We ran r²SCAN with spin-orbit coupling on ZnGaPS (space group R3m, no. 160) and found that its r²SCAN bandgap E$_g$ with SOC is 0.00 eV. We ran r²SCAN with spin-orbit coupling on hafnium platinum silicide (HfPtSi) (space group Pnma, no. 62) and found that its r²SCAN bandgap E$_g$ with SOC is 0.00 eV.